Formula	Space group	Case	Method	Result
Na₂Mn₂CS	P4mm	neutral C_S, 24-atom simulation cell	GGA-PBE	DOS within ~0.4 eV of EF 0.527 states/eV per atom; electron spin polarization in an energy window around EF -24.22 %; total spin moment per cell 11.24 μ_B; maximum site-projected spin moment 1.845 μ_B
KCd₁₃	Fm3̄c	Mg_Cd (12-fold site), on 1 of 26 sublattice sites	GGA-PBEsol	cell length a 13.63 angstrom; average distance from the dopant site to its 12 nearest neighbors 2.944 angstrom; ΔV/V (per-atom volumes) -0.402 %